DFT results

| compound | space group | system | functional | result | experimental value |
|---|---|---|---|---|---|
| scheelite CaWO4 | - | (001)-plane biaxial strain: +0.75% | PBEsol | lowest optical phonon at the zone centre (negative if imaginary) 79.97 cm⁻¹; mean electronic relative permittivity 3.905; long-wavelength refractive index (mean over directions) 1.976; birefringence (extraordinary less ordinary index) 0.018 | unstrained CaWO4 (I41/a): electronic permittivity 3.5 (single crystal, along c), refractive index 1.92 (at 430 nm); unstrained CaWO4 (scheelite, I41/a): size of the birefringence 0.016 (single crystal, at 589 nm) |
| Cd2SiGePAs3 | P1 | on the lattice of Zn2SiGePAs3 | PET-OMat-S (machine-learned potential) | lowest optical phonon at the zone centre (negative if imaginary) 30.42 cm⁻¹ | - |
| AlSc3O6 | R3, #146 | - | PBEsol | lowest optical phonon at the zone centre (negative if imaginary) 215.1 cm⁻¹; mean electronic relative permittivity 4.526; long-wavelength refractive index (mean over directions) 2.127; birefringence (extraordinary less ordinary index) -0.073 | - |
| Lu2InS | R-3m | - | HSE06 | lowest optical phonon at the zone centre (negative if imaginary) 88.32 cm⁻¹ | - |
| Cu2CdSnSSe3 | Cm, #8 | uniaxially strained by +3% along [010] | r²SCAN | lowest optical phonon at the zone centre (negative if imaginary) 50.38 cm⁻¹ | - |
| InAl7N5AsP2 | Pm, #6 | - | PBEsol | lowest optical phonon at the zone centre (negative if imaginary) 67.81 cm⁻¹ | - |
| Pb4Se2STe | Cm | +2% uniaxial strain along [001] | optB88-vdW | lowest optical phonon at the zone centre (negative if imaginary) 26.95 cm⁻¹ | - |
| PtPd3 | Pm-3m | on the lattice of PtNi3 | HSE06 | lowest optical phonon at the zone centre (negative if imaginary) 187.1 cm⁻¹ | - |